the gas-phase dissociation Ir(Me-amd)(cod) → Ir(Me-amd) + cod, Me-amd: N,N'-dimethylacetamidinato, cod: 1,5-cyclooctadiene
functional: r2SCAN-D4//ωB97X-D3(BJ)
remark: not checked against measurements
dissociation energy at 0 K: 5.20 eV

gas-phase dissociation Ir(CNMe) → Ir + CNMe, CNMe: methyl isocyanide
functional: B2GP-PLYP-D3(BJ)//ωB97X-D3(BJ)
remark: not checked against measurements
dissociation energy at 0 K: 2.97 eV

the gas-phase dissociation TiCl3(NC4H8) → TiCl2(NC4H8) + Cl, ligand: pyrrolidino
functional: ωB97M-V//ωB97X-D3(BJ)
remark: not checked against measurements
dissociation energy at 0 K: 3.99 eV

gas-phase bond fission of SeO2Br2 yielding SeO2Br + Br
functional: PBE0-D3(BJ)//ωB97X-D3(BJ)
remark: not checked against measurements
dissociation energy at 0 K: 1.49 eV

gas-phase bond fission of C2H5F yielding C2H5 + F, parent molecule: fluoroethane
functional: B2GP-PLYP-D3(BJ)//ωB97X-D3(BJ)
remark: not checked against measurements
dissociation energy at 0 K: 4.73 eV

reaction Ni(CO)(g) → Ni(g) + CO(g)
functional: r2SCAN-D4//ωB97X-D3(BJ)
remark: not checked against measurements; the double hybrid and the other functionals disagree; an electronic state is unsure
dissociation energy at 0 K: 2.03 eV

gas-phase bond fission of InCl2(NC4H8) yielding InCl(NC4H8) + Cl, ligand: pyrrolidino
functional: B2GP-PLYP-D3(BJ)//ωB97X-D3(BJ)
remark: not checked against measurements
dissociation energy at 0 K: 3.56 eV

the gas-phase dissociation C2HF3 → C2F3 + H, parent molecule: trifluoroethylene
functional: r2SCAN-D4//ωB97X-D3(BJ)
remark: not checked against measurements
dissociation energy at 0 K: 4.79 eV